First-principles data

Compound  Symmetry  System  Theory  Remark  Result
ZrO2  P42/nmc  +0.8% uniaxial strain along [100]  rigid-ion Morse (force field)  doubtful  energy relative to the unstrained cell 0.738 meV/atom; uniaxial stress, positive in tension 2.664 GPa
GaAlO$_3$  R3c, No. 161  ε$_{biax}$ = +2% in the (11-20) plane  GGA-PBEsol  -  energy relative to the unstrained cell 8.991 meV/atom; mean in-plane stress, positive in tension 7.973 GPa
ZnMgSiO$_4$  C2/m, No. 12  -3% uniaxial deformation along [010], cell otherwise fixed  r²SCAN  -  energy relative to the unstrained cell 6.549 meV/atom; uniaxial stress, positive in tension -6.664 GPa
MoWS$_2$Te$_2$  P3m1, No. 156  ε$_{biax}$ = +1.5% in the (0001) plane  SevenNet-0+D3(BJ) (machine-learned potential)  -  energy relative to the unstrained cell 4.945 meV/atom; mean in-plane stress, positive in tension 2.531 GPa
BaSrTi$_2$O$_6$ (BST50)  I4mm, No. 107  ε$_{biax}$ = +1% in the (100) plane  rigid-ion Morse (force field)  doubtful  energy relative to the unstrained cell 2.646 meV/atom; mean in-plane stress, positive in tension 3.355 GPa
Na$_3$ScF$_6$ (sodium hexafluoroscandate)  P2$_1$/c, No. 14  ε$_{biax}$ = -2% in the (001) plane  PET-OMat-S (machine-learned potential)  -  energy relative to the unstrained cell 3.025 meV/atom; mean in-plane stress, positive in tension -1.782 GPa
cubic perovskite barium titanate  -  ε$_{biax}$ = -3% in the (110) plane  GGA-PBE  -  energy relative to the unstrained cell 27.75 meV/atom; mean in-plane stress, positive in tension -12.05 GPa
β-gallium nitride  -  ε$_{biax}$ = +2.4% in the (001) plane  GGA-PBE  -  energy relative to the unstrained cell 9.945 meV/atom; mean in-plane stress, positive in tension 5.423 GPa
Al$_2$Ni$_9$Nb  P4/mmm, No. 123  +1.5% [100] uniaxial strain  r²SCAN  -  energy relative to the unstrained cell 1.326 meV/atom; uniaxial stress, positive in tension 2.718 GPa
Al$_3$As$_2$Sb  Cm, No. 8  biaxially strained by +3% in the (001) plane, cell otherwise fixed  r²SCAN  -  energy relative to the unstrained cell 21.17 meV/atom; mean in-plane stress, positive in tension 4.261 GPa
4H-silicon carbide  -  ε$_{biax}$ = +2% in the (11-20) plane  EDIP (force field)  -  energy relative to the unstrained cell 12.46 meV/atom; mean in-plane stress, positive in tension 9.398 GPa
Sb4SSe2Te3  Cm  +2% biaxial strain in the (001) plane, other dimensions held  PET-OMAD-S+D3(BJ) (machine-learned potential)  -  energy relative to the unstrained cell 6.600 meV/atom; mean in-plane stress, positive in tension 1.830 GPa
MgO  Fm-3m  +4.5% biaxial strain in the (111) plane  LAK  -  energy relative to the unstrained cell 43.59 meV/atom; mean in-plane stress, positive in tension 16.15 GPa
Sr2MgWO6  I4/m  -3% biaxial strain in the (001) plane, other dimensions held  revPBE+SOC  -  energy relative to the unstrained cell 21.53 meV/atom; mean in-plane stress, positive in tension -9.557 GPa
TiO$_2$ (titanium dioxide)  P6$_2$22, No. 180  sheared by +1.5% between the [1-100] and [11-20] axes  PET-MAD-S 1.6+D3(BJ) (machine-learned potential)  -  energy relative to the unstrained cell 0.219 meV/atom; shear stress 0.252 GPa
NaMnH3  Pm-3m  -1.5% biaxial strain in the (111) plane  MS2  not the ground state; doubtful: it includes the strain energy of another functional's geometry  energy relative to the unstrained cell 3.848 meV/atom
Ge$_5$Si$_7$  Cm, No. 8  biaxially strained by +1% in the (001) plane, cell otherwise fixed  Tersoff (force field)  -  energy relative to the unstrained cell 2.641 meV/atom; mean in-plane stress, positive in tension 1.972 GPa
SiSn  Pmma, No. 51  ε$_{biax}$ = +0.75% in the (001) plane  GGA-PBE  -  energy relative to the unstrained cell 0.927 meV/atom; mean in-plane stress, positive in tension 0.704 GPa
NbTaO$_4$  Pmmm, No. 47  -2.4% [010] uniaxial strain  GGA-PBEsol  doubtful  energy relative to the unstrained cell 9.814 meV/atom
Al$_3$Ni$_3$Zr$_2$Y  Imm2, No. 44  ε$_{biax}$ = +2.4% in the (001) plane  MACE-MPA-0 (machine-learned potential)  -  energy relative to the unstrained cell 10.22 meV/atom; mean in-plane stress, positive in tension 3.893 GPa
WSTe  Pm  -1% biaxial strain in the (001) plane  rev-vdW-DF2  -  energy relative to the unstrained cell 2.959 meV/atom; mean in-plane stress, positive in tension -2.114 GPa
Al$_4$GaInN$_6$  Cm, No. 8  -0.75% [100] uniaxial strain  PET-MAD-S 1.6 (machine-learned potential)  -  energy relative to the unstrained cell 0.574 meV/atom; uniaxial stress, positive in tension -2.129 GPa
YScSi2O7  C2  -1% biaxial strain in the (001) plane  GGA-PBE  -  energy relative to the unstrained cell 1.874 meV/atom; mean in-plane stress, positive in tension -2.211 GPa
InTe  P63/mmc  +1.6% uniaxial strain along [11-20]  CHGNet 0.3.0+D3(BJ) (machine-learned potential)  -  energy relative to the unstrained cell 0.013 meV/atom; uniaxial stress, positive in tension 0.002 GPa
LaNbO$_4$ (lanthanum niobate)  I4$_1$/a, No. 88  sheared by +4.5% between the [110] and [001] axes  CHGNet 0.3.0 (machine-learned potential)  -  energy relative to the unstrained cell 0.966 meV/atom; shear stress 0.790 GPa
ZnCa$_2$O$_3$  Immm, No. 71  biaxially strained by +3.6% in the (001) plane, cell otherwise fixed  GGA-PBEsol  -  energy relative to the unstrained cell 28.30 meV/atom; mean in-plane stress, positive in tension 9.399 GPa
HfSTe  -  freestanding sheet, biaxially strained in plane by +1%  MACE-MPA-0 (machine-learned potential)  -  energy relative to the unstrained cell 1.597 meV/atom; mean in-plane stress, positive in tension 0.596 N/m
AgHgAsS3  Cc  +1% biaxial strain in the (001) plane  PET-OMat-S (machine-learned potential)  -  energy relative to the unstrained cell 0.934 meV/atom; mean in-plane stress, positive in tension 0.625 GPa
W$_2$GeSi$_3$  Amm2, No. 38  biaxially strained by +1.6% in the (001) plane, cell otherwise fixed  PET-OMat-S (machine-learned potential)  -  energy relative to the unstrained cell 10.21 meV/atom; mean in-plane stress, positive in tension 7.035 GPa
antiperovskite Sr3SnO  Pm-3m  -2% uniaxial strain along [110]  PET-MAD-S 1.6 (machine-learned potential)  -  energy relative to the unstrained cell 3.162 meV/atom; uniaxial stress, positive in tension -1.879 GPa
Föppl-structure lithium peroxide  -  ε$_{biax}$ = +0.75% in the (0001) plane  PET-OMat-S (machine-learned potential)  -  energy relative to the unstrained cell 0.631 meV/atom; mean in-plane stress, positive in tension 1.606 GPa
SnCu$_3$  P6$_3$/mmc, No. 194  +3% [1-100] uniaxial strain  r²SCAN  doubtful: the k-mesh, or the interpolation on it, may be too coarse  energy relative to the unstrained cell 2.585 meV/atom